Cd₂MgS₂Se [#44], P = 1 GPa by DFT-HSE06 -> volume 25 Å³/atom
Rb2CuBr3Cl [Amm2] by LDA+SOC (remark: not the ground state) -> highest spin moment of any atom 0.332 Bohr magnetons, largest absolute orbital contribution to an atom's magnetic moment 0.010 Bohr magnetons